First-principles data

Crystal & Space group & System & Functional & Remark & Result \\
\hline
carborundum (SiC) & P6$_{3}$mc & interstitial B atom at the C-type core of the Frank partial of vacancy character, 4H polytype, b = 1/4[0001], line direction ⟨11-20⟩, fault plane (0001), lowest-energy core found, one defect every 12.3 Å along the line & HSE06 on r2SCAN geometries & not checked against measurements & ground-state charge of the core-segregated defect with E$_{F}$ at the middle of the band gap 0.00 e; ground-state charge of the defect in bulk material away from the dislocation, E$_{F}$ at the middle of the band gap 1 e; Fermi level above the bulk VBM at which the defect at the core changes between charge states +2 and 0 1.04 eV; (+3/+2) transition level above the bulk valence band maximum for the defect in bulk material 1.02 eV; (+2/+1) transition level above the bulk valence band maximum for the defect in bulk material 1.48 eV; (+1/-1) transition level above the bulk valence band maximum for the defect in bulk material 2.61 eV \\
AlAs & F-43m & Be on Al's site at the As core of the perfect 60° dislocation, Burgers vector 1/2⟨110⟩, line along ⟨110⟩, glide plane (111), core structure: glide set, with a 5/7 ring and a single period, one defect per 16.1 Å of line & HSE06 on r2SCAN geometries & not checked against measurements & ground-state charge of the core-segregated defect with E$_{F}$ at the middle of the band gap 1 e; ground-state charge of the defect in bulk material away from the dislocation, E$_{F}$ at the middle of the band gap -1 e \\
germanium (Ge) & Fd$\bar{3}$m & Fe dopant at an Ge lattice site, 1/2⟨110⟩{001} Lomer edge dislocation,, Burgers vector 1/2⟨110⟩, line along ⟨110⟩, glide plane (001), core structure: 5/7 ring, one defect per 16.1 Å of line & HSE06 on r2SCAN geometries & not checked against measurements; an electronic state is unsure; the crystal between the cell's cores is strongly sheared & stable q (core site, E$_{F}$ 12% of the way from VBM to CBM) -2 e; thermodynamically stable defect charge state in bulk, E$_{F}$ at 12% of the band gap above the VBM -1 e; (0/-1) transition level above the bulk valence band maximum for the defect in bulk material 0.05 eV; (-1/-2) transition level above the bulk valence band maximum for the defect in bulk material 0.50 eV \\
Si & Fd-3m & interstitial Ag at the 90° Shockley partial, Burgers vector 1/6⟨112⟩, line along ⟨110⟩, glide plane (111), core structure: glide set, with the double-period reconstruction, one defect per 15.4 Å of line & HSE06 on r2SCAN geometries & not checked against measurements & ground-state charge of the core-segregated defect with E$_{F}$ at the middle of the band gap 1 e; ground-state charge of the defect in bulk material away from the dislocation, E$_{F}$ at the middle of the band gap 1 e; Fermi level above the bulk VBM at which the defect at the core changes between charge states +1 and 0 0.89 eV \\
cadmium(II) telluride (CdTe) & F$\bar{4}$3m & nitrogen on the tellurium sublattice at the Cd-core 30° Shockley partial dislocation, Burgers vector 1/6⟨112⟩, line along ⟨110⟩, glide plane (111), core structure: glide set, unreconstructed, one defect per 18.5 Å of line & HSE06 on r2SCAN geometries & not checked against measurements & ground-state charge of the core-segregated defect with E$_{F}$ at the middle of the band gap -1 e; ground-state charge of the defect in bulk material away from the dislocation, E$_{F}$ at the middle of the band gap -1 e \\
gallium mononitride (GaN) & P6$_{3}$mc & cadmium on the gallium sublattice at a threading screw dislocation with b = [0001], Burgers vector b = [0001], ξ ∥ [0001], most stable core structure found, defect spacing of 10.4 Å along the dislocation line & HSE06 on r2SCAN geometries & not checked against measurements & ground-state charge of the core-segregated defect with E$_{F}$ at the middle of the band gap 0.00 e; ground-state charge of the defect in bulk material away from the dislocation, E$_{F}$ at the middle of the band gap -1 e; Fermi level above the bulk VBM at which the defect at the core changes between charge states +1 and 0 1.59 eV; Fermi level above the bulk VBM at which the defect at the core changes between charge states 0 and -1 1.67 eV; (0/-1) transition level above the bulk valence band maximum for the defect in bulk material 0.40 eV \\
single interstitial Mn atom in a-Al$_{2}$O$_{3}$ & - & Fermi level in the centre of the gap & DD-PBE0 on r2SCAN geometries & not checked against measurements; a learned potential made the glass & energetically favoured charge state 2 e \\
BAs & F-43m & In on B's site at the B core of the 90° Shockley partial, Burgers vector 1/6⟨112⟩, line along ⟨110⟩, glide plane (111), core structure: glide set, with the double-period reconstruction, one defect per 13.5 Å of line & HSE06 on r2SCAN geometries & not checked against measurements & ground-state charge of the core-segregated defect with E$_{F}$ at the middle of the band gap 0.00 e; ground-state charge of the defect in bulk material away from the dislocation, E$_{F}$ at the middle of the band gap 0.00 e; Fermi level above the bulk VBM at which the defect at the core changes between charge states +1 and 0 0.21 eV \\
an extra Ir atom in amorphous LaAlO3 & - & Fermi level at mid-gap & PBEsol on r2SCAN geometries & not checked against measurements; a learned potential made the glass & energetically favoured charge state 1 e \\
single interstitial In atom in a-WO$_{3}$ & - & Fermi level in the centre of the gap & r2SCAN & not checked against measurements; a learned potential made the glass & energetically favoured charge state 3 e \\
an extra Sn atom in organosilicate glass (SiCOH) with one methyl group to three Si & - & Fermi level at mid-gap & DD-PBE0 on r2SCAN geometries & not checked against measurements; the glass is a bond-switching model; a higher charge may be more stable; no lower charge was tried & energetically favoured charge state 1 e \\
an extra Cr atom in hydrogenated amorphous silicon nitride (SiN:H) with 20% H & - & Fermi level at mid-gap & r2SCAN+rVV10 on r2SCAN geometries & not checked against measurements; the glass is a bond-switching model; no lower charge was tried; the guest binds to a flaw of the glass in some cells & energetically favoured charge state 0.00 e \\
single interstitial Y atom in a-AlN & - & Fermi level in the centre of the gap & PBEsol on r2SCAN geometries & not checked against measurements; a learned potential made the glass & energetically favoured charge state 1 e \\
single interstitial La atom in a-Na$_{2}$Si$_{2}$O$_{5}$ & - & Fermi level in the centre of the gap & DD-PBE0 on r2SCAN geometries & not checked against measurements; a learned potential made the glass & energetically favoured charge state 3 e \\
single interstitial Ge atom in a-ZrO$_{2}$ & - & Fermi level in the centre of the gap & DD-PBE0 on r2SCAN geometries & not checked against measurements; a learned potential made the glass & energetically favoured charge state 4 e \\
single interstitial Ni atom in a-Nb$_{2}$O$_{5}$ & - & Fermi level in the centre of the gap & r2SCAN+rVV10 on r2SCAN geometries & not checked against measurements; a learned potential made the glass & energetically favoured charge state 2 e \\
interstitial Co in a-SiCN:H with 21 at.% H & - & Fermi level in the centre of the gap & PBEsol on r2SCAN geometries & not checked against measurements; the glass is a bond-switching model; the guest binds to a flaw of the glass in some cells & energetically favoured charge state 0.00 e \\
InP & F-43m & Sn on In's site at the In core of the 30° Shockley partial, Burgers vector 1/6⟨112⟩, line along ⟨110⟩, glide plane (111), core structure: glide set, with its core atoms paired along the line, one defect per 16.7 Å of line & HSE06 on r2SCAN geometries & not checked against measurements & stable q (core site, E$_{F}$ 65% of the way from VBM to CBM) 1 e; thermodynamically stable defect charge state in bulk, E$_{F}$ at 65% of the band gap above the VBM 1 e \\
single interstitial Ta atom in a-SiO$_{2}$ & - & Fermi level in the centre of the gap & PBEsol on r2SCAN geometries & not checked against measurements; a learned potential made the glass & energetically favoured charge state 1 e \\
aluminium nitride (AlN) & P6$_{3}$mc & Na replacing Al at an edge-type threading dislocation with an a-type Burgers vector, Burgers vector 1/3⟨11-20⟩, line along [0001], glide plane (1-100), core structure: 4 ring, one defect per 10.0 Å of line & HSE06 on r2SCAN geometries & not checked against measurements & ground-state charge of the core-segregated defect with E$_{F}$ at the middle of the band gap -2 e; ground-state charge of the defect in bulk material away from the dislocation, E$_{F}$ at the middle of the band gap -2 e; Fermi level above the bulk VBM at which the defect at the core changes between charge states 0 and -1 1.52 eV; Fermi level above the bulk VBM at which the defect at the core changes between charge states -1 and -2 2.10 eV; (+1/-1) transition level above the bulk valence band maximum for the defect in bulk material 1.16 eV; (-1/-2) transition level above the bulk valence band maximum for the defect in bulk material 1.83 eV \\
an extra Ir atom in amorphous La2O3 & - & Fermi level at mid-gap & r2SCAN+rVV10 on r2SCAN geometries & not checked against measurements; a learned potential made the glass & energetically favoured charge state 1 e \\